Computed values

Crystal & Symmetry & Case & Method & Remark & Result \\
\hline
Sr$_{2}$ZrSnO$_{6}$ & Fm$\bar{3}$m, no. 225 & - & r2SCAN+rVV10 & - & theoretical band-gap energy 5.02 eV \\
ordered AuGaTe$_{0.25}$Se$_{1.75}$ & Pm, no. 6 & - & revPBE0 & - & theoretical E$_{g}$ (direct) 2.660 eV \\
Ti$_{2}$Ta$_{5}$ & I4/mmm, no. 139 & -1.2% (100) biaxial strain & SG4 & - & density of states N(E) averaged over approximately E$_{F}$ ± 0.2 eV 1.642 states/eV per atom; strain-induced change in total energy 3.656 meV per atom; avg. in-plane stress (+ = tension) -2.600 GPa \\
Nb4W2Si3Ge & Imma & - & HISS & doubtful: it includes the strain energy of another functional's geometry & energy relative to the ordered Amm2 structure 2.621 meV per atom \\
AuCu$_{2}$GaTe$_{4}$ & Amm2, no. 38 & - & HSE06 hybrid DFT & - & density of states N(E) averaged over approximately E$_{F}$ ± 0.4 eV 0.340 states/eV per atom \\
TiSiC$_{2}$ & P6$_{3}$mc, no. 186 & +1.5% axial strain in the [11$\bar{2}$0] direction & mBJ & doubtful & hole effective mass (harmonic mean over directions) 1.817 m₀ \\
CaTaNbRu$_{3}$ & I4/mmm, no. 139 & - & DFT (PBEsol) & - & average volume per atom 16.8 A^3/atom \\
TlSe-type InGaSe2 & I4/mcm & started as I4/mcm & DFT (PBEsol) & - & E$_{f}$ -0.47 eV per atom \\
Ti$_{4}$CdSiC$_{2}$ & P$\bar{6}$m2, no. 187 & - & HSE06 hybrid DFT & - & E$_{f}$ -0.80 eV per atom \\
Al$_{4}$SiO$_{8}$ & C2/m, no. 12 & -3.6% (001) biaxial strain & r2SCAN meta-GGA & doubtful: two programs disagree under PBEsol & strain-induced change in total energy 32.76 meV per atom \\
La$_{2}$PbI$_{2}$ & R$\bar{3}$m, no. 166 & +1% (001) biaxial strain & HSE06+D3 & - & average volume per atom 41.4 A^3/atom \\
Ti6IrBi & Pm-3 & pressurized to 3 GPa & vdW-DF-cx & - & density of states N(E) averaged over approximately E$_{F}$ ± 0.2 eV 1.117 states/eV per atom \\
Cr$_{3}$VAl$_{4}$ & P4/mmm, no. 123 & - & DFT (PBEsol) & - & optical reflectivity at a wavelength of 589 nm 52.11 %; refractive index at 589 nm 3.109; imaginary part of the refractive index at 589 nm 3.014; refractive index at 193 nm 2.871; imaginary part of the refractive index at 193 nm 2.157 \\
Cu$_{2}$SiTe$_{3}$ & Cm, no. 8 & Cm ordered phase & DFT (PBEsol) & - & average volume per atom 25.6 A^3/atom \\
Sn$_{3}$CdO$_{4}$ & R$\bar{3}$m, no. 166 & - & DFT (PBEsol) & - & density of states N(E) averaged over approximately E$_{F}$ ± 0.4 eV 0.166 states/eV per atom \\
Rh$_{2}$CoAl$_{3}$ & P4/mmm, no. 123 & - & DFT (PBEsol) & - & lowest ω$_{opt}$(Γ) (< 0 if imaginary) 125.7 1/cm \\
Fe$_{2}$PtCu$_{8}$ & C2/m, no. 12 & - & DFT (PBEsol) & - & density of states N(E) averaged over approximately E$_{F}$ ± 0.4 eV 0.535 states/eV per atom; spin polarization near the Fermi level -36.37 %; largest local spin magnetic moment μ$_{spin}$ 2.537 μ_B \\
IrPtCuAl$_{3}$ & Pmm2, no. 25 & - & r2SCAN meta-GGA & - & E$_{f}$ -0.23 eV per atom \\
ordered SnSe$_{0.5}$Te$_{0.5}$ & Cm, no. 8 & +0.5% axial strain in the [100] direction & B3LYP & - & theoretical E$_{g}$ (direct) 1.609 eV \\
Li2ZrF6 & P-31m & - & WC & - & bulk modulus 60 GPa \\
cesium sodium scandium chloride double perovskite & - & - & mBEEF & - & average volume per atom 29.9 A^3/atom \\
Ca$_{2}$Pt$_{2}$Ga & Immm, no. 71 & - & r2SCAN meta-GGA & - & density of states N(E) averaged over approximately E$_{F}$ ± 0.2 eV 0.394 states/eV per atom; Voigt–Reuss–Hill shear modulus 38.83 GPa; isotropic Young's modulus in the Voigt–Reuss–Hill (VRH) scheme 101.6 GPa; VRH Poisson's ratio 0.308; longitudinal wave velocity of the polycrystalline aggregate 4.057 km/s; aggregate shear-wave velocity V$_{S}$ 2.138 km/s \\
Hf$_{4}$TaC$_{5}$ & I4/m, no. 87 & - & HISS & - & theoretical band-gap energy 0.00 eV \\
Au$_{3}$Li$_{4}$ & Immm, no. 71 & - & r2SCAN meta-GGA & - & density of states N(E) averaged over approximately E$_{F}$ ± 0.2 eV 0.257 states/eV per atom \\
ScB$_{3}$N$_{4}$ & Imm2, no. 44 & - & r2SCAN+D3(BJ) & - & average volume per atom 10.5 A^3/atom \\
Ni$_{4}$Cu$_{3}$Zn & I4/mmm, no. 139 & -1.6% (100) biaxial strain & MACE-MPA-0 (machine-learned potential) & - & strain-induced change in total energy 6.110 meV per atom; avg. in-plane stress (+ = tension) -5.489 GPa \\
Ta$_{2}$Mn & I4/mmm, no. 139 & - & DFT (PBEsol) & - & lowest ω$_{opt}$(Γ) (< 0 if imaginary) 151.5 1/cm \\
In$_{2}$HfC & P6$_{3}$/mmc, no. 194 & - & DFT (PBEsol) & - & elastic modulus C$_{33}$ 188.0 GPa; elastic modulus C$_{44}$ 32.70 GPa; VRH Poisson's ratio 0.345; longitudinal wave velocity of the polycrystalline aggregate 3.965 km/s; aggregate shear-wave velocity V$_{S}$ 1.931 km/s; Debye temperature from elastic constants 246.4 K \\
TlOBr & Pmmn, no. 59 & - & CAM-B3LYP & - & theoretical E$_{g}$ (direct) 4.295 eV \\
Sm$_{4}$SbSe$_{3}$ & I4/mmm, no. 139 & -3% (001) biaxial strain, out-of-plane dimension fixed & DFT (PBEsol) & - & density of states N(E) averaged over approximately E$_{F}$ ± 0.2 eV 4.646 states/eV per atom; spin polarization near the Fermi level 98.30 %; largest local spin magnetic moment μ$_{spin}$ 5.570 μ_B; strain-induced change in total energy 24.61 meV per atom; avg. in-plane stress (+ = tension) -5.268 GPa \\
BaAlGe & P$\bar{6}$m2, no. 187 & - & PET-OMAD-S (machine-learned potential) & - & average volume per atom 27.5 A^3/atom \\
Ba$_{2}$Au$_{2}$Zn & C2/m, no. 12 & -0.8% (001) biaxial strain & HSE06 hybrid DFT & - & density of states N(E) averaged over approximately E$_{F}$ ± 0.2 eV 0.585 states/eV per atom \\